PBE0-D3(BJ)//ωB97X-D3(BJ) run on gas-phase dissociative ionization e⁻ + Ir(MeCp)(C2H4) → Ir(MeCp) + C2H4⁺ + 2 e⁻ (remark: not checked against measurements) finished: thermodynamic energy threshold E_thr at 0 K = 13.33 eV